formula & symmetry & observed & theory & B_0 [GPa] \\
\hline
Ba6Bi3O2 & I4/mmm & - & r²SCAN+rVV10 & 35 \\
InWO4 & P2/c & - & r²SCAN & 144 \\
LaTiTaO6 & Pna21 & - & r²SCAN & 176 \\
Ag2GaCrO4 & P2/m & - & r²SCAN+U & 161 \\
ScAlO3 & P63cm & ScAlO3 (GdFeO3-type perovskite, Pnma): bulk modulus 218 GPa (isothermal, from high-pressure compression) & r²SCAN & 204 \\
Ba8Bi4O3 & C2 & - & r²SCAN+rVV10 & 19 \\
Zr4TlC2 & Cmcm & - & r²SCAN & 154 \\
HfZr2C2 & C2/m & - & r²SCAN & 168 \\
BaIn2Te4 & Cccm & - & r²SCAN & 21 \\
orthorhombic BaGe2 & - & - & r²SCAN & 32 \\
TiV2O7 & Pa-3 & - & r²SCAN & 68 \\
Ba3MnTa2O9 & P-3m1 & - & r²SCAN+U & 147 \\